We ran scalar-relativistic LDA on an isolated H⁰–In⁰ atom pair (lowest-energy state found, zero impact parameter, as a function of c.m. collision energy) (remark: not checked against measurements) and found that its r_min(E = 1 eV) is 1.213 Å, its r_min(E = 3 eV) is 1.130 Å, its r_min(E = 10 eV) is 0.960 Å, its r_min(E = 30 eV) is 0.749 Å, its r_min(E = 100 eV) is 0.521 Å and its r_min(E = 300 eV) is 0.3523 Å. When an isolated pair of neutral Ag and Pb atoms (lowest electronic state found, head-on collision, by centre-of-mass energy) is calculated with scalar-relativistic LDA (remark: not checked against measurements; lacks spin-orbit coupling, which matters here), the r_min(E = 1 eV) is 2.013 Å, the r_min(E = 3 eV) is 1.923 Å, the r_min(E = 10 eV) is 1.751 Å, the r_min(E = 30 eV) is 1.538 Å and the r_min(E = 100 eV) is 1.271 Å. We ran scalar-relativistic Hartree-Fock on an isolated Ti⁰–Mo⁰ atom pair (lowest-energy state found, zero impact parameter, as a function of c.m. collision energy) (remark: not checked against measurements) and found that its r_min(E = 10 eV) is 1.560 Å, its r_min(E = 30 eV) is 1.285 Å, its r_min(E = 100 eV) is 1.021 Å, its r_min(E = 300 eV) is 0.805 Å, its r_min(E = 1000 eV) is 0.581 Å and its r_min(E = 3000 eV) is 0.3995 Å. We ran scalar-relativistic ωB97M-V on an isolated Be⁰–Zr⁰ atom pair (lowest-energy state found, zero impact parameter, as a function of c.m. collision energy) (remark: not checked against measurements) and found that its r_min(E = 1 eV) is 1.862 Å, its r_min(E = 3 eV) is 1.598 Å, its r_min(E = 10 eV) is 1.270 Å, its r_min(E = 30 eV) is 1.028 Å, its r_min(E = 100 eV) is 0.769 Å and its r_min(E = 300 eV) is 0.543 Å. When an isolated pair of neutral O and Ni atoms (lowest electronic state found, head-on collision, by centre-of-mass energy) is calculated with scalar-relativistic Hartree-Fock (remark: not checked against measurements), the r_min(E = 3000 eV) is 0.2392 Å. When an isolated Sr⁰–Y⁰ atom pair (lowest-energy state found, zero impact parameter, as a function of c.m. collision energy) is calculated with scalar-relativistic PBE0 (remark: not checked against measurements), the r_min(E = 1 eV) is 2.531 Å, the r_min(E = 3 eV) is 2.181 Å, the r_min(E = 10 eV) is 1.820 Å, the r_min(E = 30 eV) is 1.515 Å, the r_min(E = 100 eV) is 1.188 Å and the r_min(E = 300 eV) is 0.907 Å. We ran scalar-relativistic MP2 on an isolated Si⁰–Au⁰ atom pair (lowest-energy state found, zero impact parameter, as a function of c.m. collision energy) (remark: not checked against measurements) and found that its r_min(E = 1 eV) is 1.707 Å, its r_min(E = 3 eV) is 1.640 Å, its r_min(E = 10 eV) is 1.494 Å, its r_min(E = 30 eV) is 1.298 Å, its r_min(E = 100 eV) is 1.050 Å and its r_min(E = 300 eV) is 0.819 Å. When an isolated In⁰–Sn⁰ atom pair (lowest-energy state found, zero impact parameter, as a function of c.m. collision energy) is calculated with scalar-relativistic LDA (remark: not checked against measurements), the r_min(E = 1 eV) is 2.039 Å, the r_min(E = 3 eV) is 1.929 Å, the r_min(E = 10 eV) is 1.731 Å, the r_min(E = 30 eV) is 1.498 Å, the r_min(E = 100 eV) is 1.229 Å and the r_min(E = 300 eV) is 0.983 Å. When an isolated Nb⁰–Bi⁰ atom pair (lowest-energy state found, zero impact parameter, as a function of c.m. collision energy) is calculated with scalar-relativistic PBE0 (remark: not checked against measurements), the r_min(E = 300 eV) is 1.000 Å, the r_min(E = 1000 eV) is 0.747 Å and the r_min(E = 3000 eV) is 0.544 Å. When an isolated Mg⁰–Xe⁰ atom pair (lowest-energy state found, zero impact parameter, as a function of c.m. collision energy) is calculated with scalar-relativistic MP2 (remark: not checked against measurements), the r_min(E = 1000 eV) is 0.539 Å and the r_min(E = 3000 eV) is 0.3607 Å. When an isolated Cr⁰–Sn⁰ atom pair (lowest-energy state found, zero impact parameter, as a function of c.m. collision energy) is calculated with scalar-relativistic r2SCAN (remark: not checked against measurements), the r_min(E = 1 eV) is 2.004 Å, the r_min(E = 3 eV) is 1.867 Å, the r_min(E = 10 eV) is 1.644 Å, the r_min(E = 30 eV) is 1.401 Å, the r_min(E = 100 eV) is 1.115 Å and the r_min(E = 300 eV) is 0.847 Å. We ran scalar-relativistic Hartree-Fock on an isolated pair of neutral Au and Hg atoms (lowest electronic state found, head-on collision, by centre-of-mass energy) (remark: not checked against measurements) and found that its r_min(E = 1000 eV) is 0.799 Å and its r_min(E = 3000 eV) is 0.600 Å. When an isolated Fe⁰–Bi⁰ atom pair (lowest-energy state found, zero impact parameter, as a function of c.m. collision energy) is calculated with scalar-relativistic ωB97M-V (remark: not checked against measurements; lacks spin-orbit coupling, which matters here), the r_min(E = 1 eV) is 2.031 Å, the r_min(E = 3 eV) is 1.900 Å, the r_min(E = 10 eV) is 1.686 Å, the r_min(E = 30 eV) is 1.445 Å, the r_min(E = 100 eV) is 1.159 Å and the r_min(E = 300 eV) is 0.905 Å. We ran scalar-relativistic LDA on an isolated Mn⁰–Kr⁰ atom pair (lowest-energy state found, zero impact parameter, as a function of c.m. collision energy) (remark: not checked against measurements) and found that its r_min(E = 1000 eV) is 0.567 Å and its r_min(E = 3000 eV) is 0.3927 Å. We ran scalar-relativistic ωB97M-V on an isolated N⁰–Ru⁰ atom pair (lowest-energy state found, zero impact parameter, as a function of c.m. collision energy) (remark: not checked against measurements) and found that its r_min(E = 1 eV) is 1.239 Å, its r_min(E = 3 eV) is 1.203 Å, its r_min(E = 10 eV) is 1.116 Å, its r_min(E = 30 eV) is 0.985 Å, its r_min(E = 100 eV) is 0.804 Å and its r_min(E = 300 eV) is 0.627 Å. We ran scalar-relativistic r2SCAN on an isolated Mo⁰–In⁰ atom pair (lowest-energy state found, zero impact parameter, as a function of c.m. collision energy) (remark: not checked against measurements) and found that its r_min(E = 1 eV) is 2.170 Å, its r_min(E = 3 eV) is 2.022 Å, its r_min(E = 10 eV) is 1.771 Å, its r_min(E = 30 eV) is 1.507 Å, its r_min(E = 100 eV) is 1.203 Å and its r_min(E = 300 eV) is 0.938 Å. We ran scalar-relativistic ωB97M-V on an isolated Be⁰–Os⁰ atom pair (lowest-energy state found, zero impact parameter, as a function of c.m. collision energy) (remark: not checked against measurements) and found that its r_min(E = 300 eV) is 0.582 Å, its r_min(E = 1000 eV) is 0.3894 Å and its r_min(E = 3000 eV) is 0.2493 Å. We ran scalar-relativistic ωB97M-V on an isolated neutral Cu–Cu atom pair (lowest-energy state found, zero impact parameter, as a function of c.m. collision energy) (remark: not checked against measurements) and found that its r_min(E = 1 eV) is 1.692 Å, its r_min(E = 3 eV) is 1.600 Å, its r_min(E = 10 eV) is 1.427 Å, its r_min(E = 30 eV) is 1.222 Å, its r_min(E = 100 eV) is 0.976 Å and its r_min(E = 300 eV) is 0.760 Å. When an isolated pair of neutral Cr and Os atoms (lowest electronic state found, head-on collision, by centre-of-mass energy) is calculated with scalar-relativistic CCSD(T) (remark: not checked against measurements; lacks spin-orbit coupling, which matters here), the r_min(E = 30 eV) is 1.258 Å and the r_min(E = 100 eV) is 1.047 Å. We ran scalar-relativistic Hartree-Fock on an isolated V⁰–Lu⁰ atom pair (lowest-energy state found, zero impact parameter, as a function of c.m. collision energy) (remark: not checked against measurements) and found that its r_min(E = 3000 eV) is 0.443 Å. When an isolated pair of neutral W and Au atoms (lowest electronic state found, head-on collision, by centre-of-mass energy) is calculated with scalar-relativistic PBE0 (remark: not checked against measurements; lacks spin-orbit coupling, which matters here), the r_min(E = 1 eV) is 1.989 Å, the r_min(E = 3 eV) is 1.900 Å, the r_min(E = 10 eV) is 1.725 Å, the r_min(E = 30 eV) is 1.506 Å, the r_min(E = 100 eV) is 1.241 Å and the r_min(E = 300 eV) is 1.008 Å. When an isolated H⁰–Ba⁰ atom pair (lowest-energy state found, zero impact parameter, as a function of c.m. collision energy) is calculated with scalar-relativistic MP2 (remark: not checked against measurements), the r_min(E = 1 eV) is 1.510 Å, the r_min(E = 3 eV) is 1.367 Å, the r_min(E = 10 eV) is 1.114 Å, the r_min(E = 30 eV) is 0.854 Å, the r_min(E = 100 eV) is 0.586 Å and the r_min(E = 300 eV) is 0.3754 Å. When an isolated As⁰–Hf⁰ atom pair (lowest-energy state found, zero impact parameter, as a function of c.m. collision energy) is calculated with scalar-relativistic ωB97M-V (remark: not checked against measurements; lacks spin-orbit coupling, which matters here), the r_min(E = 1 eV) is 1.850 Å, the r_min(E = 3 eV) is 1.779 Å, the r_min(E = 10 eV) is 1.624 Å, the r_min(E = 30 eV) is 1.409 Å and the r_min(E = 100 eV) is 1.135 Å. When an isolated pair of neutral C and Te atoms (lowest electronic state found, head-on collision, by centre-of-mass energy) is calculated with scalar-relativistic MP2 (remark: not checked against measurements), the r_min(E = 1 eV) is 1.451 Å, the r_min(E = 3 eV) is 1.407 Å, the r_min(E = 10 eV) is 1.301 Å, the r_min(E = 30 eV) is 1.135 Å, the r_min(E = 100 eV) is 0.883 Å and the r_min(E = 300 eV) is 0.649 Å. We ran scalar-relativistic MP2 on an isolated Sc⁰–La⁰ atom pair (lowest-energy state found, zero impact parameter, as a function of c.m. collision energy) (remark: not checked against measurements; less sure, as one determinant describes the pair poorly) and found that its r_min(E = 30 eV) is 1.436 Å. When an isolated Pd⁰–Bi⁰ atom pair (lowest-energy state found, zero impact parameter, as a function of c.m. collision energy) is calculated with scalar-relativistic ωB97M-V (remark: not checked against measurements), the r_min(E = 300 eV) is 1.019 Å, the r_min(E = 1000 eV) is 0.763 Å and the r_min(E = 3000 eV) is 0.560 Å. When an isolated pair of neutral H and Rh atoms (lowest electronic state found, head-on collision, by centre-of-mass energy) is calculated with scalar-relativistic CCSD(T) (remark: not checked against measurements), the r_min(E = 1000 eV) is 0.1903 Å and the r_min(E = 3000 eV) is 0.1021 Å. When an isolated Y⁰–Lu⁰ atom pair (lowest-energy state found, zero impact parameter, as a function of c.m. collision energy) is calculated with scalar-relativistic LDA (remark: not checked against measurements), the r_min(E = 1000 eV) is 0.689 Å and the r_min(E = 3000 eV) is 0.510 Å. We ran scalar-relativistic LDA on an isolated Rh⁰–Ag⁰ atom pair (lowest-energy state found, zero impact parameter, as a function of c.m. collision energy) (remark: not checked against measurements) and found that its r_min(E = 1000 eV) is 0.697 Å and its r_min(E = 3000 eV) is 0.501 Å. We ran scalar-relativistic MP2 on an isolated Ni⁰–La⁰ atom pair (lowest-energy state found, zero impact parameter, as a function of c.m. collision energy) (remark: not checked against measurements; far from CCSD(T), as second order isn't enough) and found that its r_min(E = 1 eV) is 1.610 Å, its r_min(E = 3 eV) is 1.562 Å and its r_min(E = 10 eV) is 1.453 Å. When an isolated C⁰–K⁰ atom pair (lowest-energy state found, zero impact parameter, as a function of c.m. collision energy) is calculated with scalar-relativistic PBE0 (remark: not checked against measurements), the r_min(E = 1 eV) is 1.716 Å, the r_min(E = 3 eV) is 1.516 Å, the r_min(E = 10 eV) is 1.211 Å, the r_min(E = 30 eV) is 0.972 Å, the r_min(E = 100 eV) is 0.739 Å and the r_min(E = 300 eV) is 0.518 Å. We ran scalar-relativistic ωB97M-V on an isolated Mg⁰–P⁰ atom pair (lowest-energy state found, zero impact parameter, as a function of c.m. collision energy) (remark: not checked against measurements) and found that its r_min(E = 1 eV) is 1.899 Å, its r_min(E = 3 eV) is 1.735 Å, its r_min(E = 10 eV) is 1.465 Å, its r_min(E = 30 eV) is 1.134 Å, its r_min(E = 100 eV) is 0.817 Å and its r_min(E = 300 eV) is 0.597 Å.